DFT results

We ran PET-MAD-S 1.6 (machine-learned potential) on CaAs in F-43m and found that its energy relative to the P-62m phase is 822.0 meV per atom. We ran AM05 on intermetallic ScAuSn in Pnma, No. 62 (remark: doubtful: it includes the strain energy of another functional's geometry) and found that its energy relative to the P-62m phase is 6.25 meV per atom. We ran LDA on intermetallic YNiIn in C2/m, No. 12 (remark: doubtful: it includes the strain energy of another functional's geometry) and found that its energy relative to the P-62m phase is 32.03 meV per atom. When ZrIrSi (zirconium iridium silicide) in P2_1/m, No. 11 is calculated with HISS (remark: doubtful: it includes the strain energy of another functional's geometry), the energy relative to the P-62m phase is 25.82 meV per atom.